Simulation summary

When cubic AgAl5S8(110) surface in F-43m (outermost layer S (out of AlS2), subsurface AlS (out of AlS2) and AgAl3S4, from the bulk band edges) is calculated with DFT (r2SCAN), the ionisation energy is 5.82 eV.
We ran DFT (r2SCAN) on high-temperature BaO3Si(100) surface (outermost layer SiO, subsurface Ba2O4, from the bulk band edges) and found that its ionisation energy is 6.23 eV.